First-principles data

When KAuS2 in Cmcm is calculated with HSE06, the calculated band gap is 1.91 eV.
When MgZrCoIn in F-43m is calculated with HSE06, the volume is 16.8 Å³ per atom.